Computed values

1. In2Ga2BAs5 [Imm2], Imm2 order with 20% unlike pairs: hybrid DFT (HSE06) calculated density 5.477 g cm⁻³, average distance from each atom to its closest neighbor 2.428 angstrom